DFT results

We ran HSE06+D3(BJ) on triclinic C₁₈H₁₄O₂Se₂ [P1̄] and found that its calculated lowest direct bandgap is 1.482 eV.
We ran HSE on orthorhombic magnesium aluminum oxide [Cmcm] and found that its calculated lowest direct bandgap is 7.148 eV.